* Sr$_{4}$SbP$_{2}$ (I-42d, No. 122), In on the Sb site, 1 in 4: r2SCAN+rVV10 substitutional energy 1.0 eV